compound; system; theory; Si-Ge WBO (bond to leaving group); IAO charge on the central Si atom [e]; IAO atomic charge on the departing Ge atom [e]
the first intermediate in the aqueous cleavage of the Si-Ge bond of SiF3-Ge(SiH3)3 (a cluster model of SiGe) by F⁻; "3 further explicit waters, etchant at 1 mol/L, associative path; at this point: adduct"; ωB97M-V/SMD//B3LYP-D4; 0.85; 1.75; -0.39
Si(GeH3)(OH)2-GeH3 SiGe cluster at the second transition state of aqueous HO2⁻ oxidation of its Si-Ge bond; "1 further explicit water, etchant at 1 mol/L, multistep oxidation; at this point: Ge-O forms, Si-Ge breaks, O-O breaks and H transfer"; ωB97M-V/SMD//B3LYP-D4; 0.66; 1.34; 0.10